We ran HSE06 ΔSCF on r2SCAN+rVV10 geometries on a surface Hf atom (bonded to 6 O; 0.9 Å below the adsorbate-free surface's top heavy atom) beside reacted H2O2 (split into HO2 (on Hf) and H (on O)) on HfO2(001) (monoclinic, clean surface) (0.95 nm⁻² coverage) (remark: its lab check passed, but had no case like this; the surface is metastable, as it has a lower form; other products may be lower; less sure for a transition metal in a compound) and found that its E_B(Hf 4f7/2) − E_B(substrate Hf 4f7/2) is 0.05 eV.